amorphous Ta2O5 with a surface OH density of 4.7 nm⁻², Ta atom (in C8H19N2Ta; bonded to 2 N, and to 2 O of the surface) of the adsorbed product of the step O-H* + O-Ta(NtBu)(NEt2)2* → (O)2Ta(NtBu)(NEt2)* + HNEt2 (earlier: Ta(NtBu)(NEt2)3 binds at O-H and loses NEt2 as HNEt2), coverage 0.79 × 10¹⁴ cm⁻² by HSE06 ΔSCF on r²SCAN+rVV10 geometries (remark: its lab check passed, but had no case like this; one small patch, and a learned potential made the glass; the surface is metastable, as it has a lower form; the product may have lower forms; less sure for a transition metal in a compound) → ΔE_B(Ta 4f7/2) relative to the substrate line -2.31 eV
clean (100) facet of the cubic polymorph of TaN (distorted structure), surface Ta atom (bonded to 5 N, and to N of the adsorbate; 0.3 Å below the adsorbate-free surface's top heavy atom) beside intact adsorbed NO, coverage 0.65 × 10¹⁴ cm⁻² by r²SCAN ΔSCF on r²SCAN+rVV10 geometries (remark: its lab check passed, but had no case like this; the thin slab distorts; the surface is metastable, as it has a lower form; the slab is probably too thin, so it may be 0.4 eV off; a bond of the surface opens) → ΔE_B(Ta 4f7/2) relative to the substrate line 0.20 eV, initial-state contribution to the substrate-referenced tantalum 4f7/2 binding-energy shift -0.24 eV, final-state (screening) contribution to the Ta 4f7/2 binding energy shift from the substrate line 0.44 eV